First-principles data

- atomic Br adlayer on Si-terminated C49-TiSi2(021) (a < c < b), 1.36 nm² cell: optB88-vdW//rev-vdW-DF2 (remark: not checked against measurements) average formation energy per adsorbate at a coverage of 0.7 nm⁻², relative to gas-phase Br2 -2.03 eV, average formation energy per adsorbate at a coverage of 3.7 nm⁻², relative to gas-phase Br2 -1.96 eV, average formation energy per adsorbate at a coverage of 5.2 nm⁻², relative to gas-phase Br2 -1.91 eV, average formation energy per adsorbate at a coverage of 7.4 nm⁻², relative to gas-phase Br2 -1.81 eV